Calculated properties

1. scheelite-type HfGeO4: r2SCAN+rVV10 density 8.50 g/cm³, energy above competing phases -21 meV/atom, cohesive energy 6.59 eV/atom
2. (10-1) Bi3SbS6 surface in P21/m: r2SCAN+rVV10 surface energy 0.35 J/m2
3. CrOF in Pmn21: r2SCAN+U+rVV10 largest atomic moment 2.31 μB, magnetisation 0.00 T, lead of parallel spins over the best other order -10 meV per magnetic atom
4. johannsenite (CaMnSi2O6): r2SCAN+U density 3.55 g/cm³; vs measured: density = 3.6 g/cm³ (johannsenite)
5. CaCrO(PO4) in C2/c: r2SCAN+U density 3.76 g/cm³, energy above competing phases 65 meV/atom
6. Rb2NaAu7 in Cmmm: r2SCAN density 9.82 g/cm³, energy above competing phases 48 meV/atom, cohesive energy 2.93 eV/atom, states at Fermi level 0.24 per eV per atom
7. In24Sn5 in I-43m: r2SCAN volume 26.9 Å³/atom
8. ZrCoP in Pnma: the RPA on the bulk modulus (on r2SCAN's orbitals) bulk modulus by the RPA 209 GPa